Simulation summary

crystal  symmetry  system  theory  vacuum work function [eV]  expt.
TiTcB2  Pnma  (210) surface  r²SCAN  4.74  -
nickel disilicide (111)  Fm-3m, no. 225  no spin  r²SCAN  4.66  NiSi2 (Fm-3m): work function = 5.03 eV
TiCr2  Fd-3m  (311) surface, no spin  r²SCAN  4.09  -
NiMnFeS4  Imma  (011) surface  r²SCAN  6.04  -
ScHf5Si4  P4/m  (100) surface  r²SCAN  3.55  -
Sc2GaC  P63/mmc  (10-10) surface  r²SCAN  2.76  -
Cs2Cr3Te6  C2/m  (001) surface  r²SCAN  1.29  -
Ti5Sn2  R-3m  (10-17) surface  r²SCAN  4.19  -
zirconium titanium carbide (ZrTi<sub>2</sub>C)  Cmmm, no. 65  (100)-oriented surface  r²SCAN  4.02  -
ZrPd<sub>2</sub> intermetallic  I4/mmm, no. 139  (110)-oriented surface  r2SCAN+rVV10  4.16  -
C15b Cu<sub>5</sub>Zr (110)  -  -  r²SCAN  4.46  -
La2Te  Pnma  (103) surface  r2SCAN+rVV10  2.97  -